* Ba2Al2O5 (Imma, no. 74): r2SCAN formation energy -3.08 eV per atom
* ZnBeS2 (R3m, no. 160): r2SCAN (remark: signs depend on the cell's orientation) e15 0.04 C/m², e22 0.10 C/m², e31 -0.02 C/m², e33 0.02 C/m²
* HgCdS2 (P3m1, no. 156): HSE06 ε_∞ 6.27, RI 2.50, birefringence 0.026, normal-incidence reflectance below the band gap 0.184, high-frequency polarizability α_∞ 15.4 Å³ per formula unit
* LiFeCr4O8 (F-43m): r2SCAN+U one-dimensional r.m.s. amplitude of vibration of lithium atoms at 0 K 0.078 Å, one-dimensional r.m.s. amplitude of vibration of iron atoms at 0 K 0.038 Å, one-dimensional r.m.s. amplitude of vibration of chromium atoms at 0 K 0.036 Å, one-dimensional r.m.s. amplitude of vibration of oxygen atoms at 0 K 0.050 Å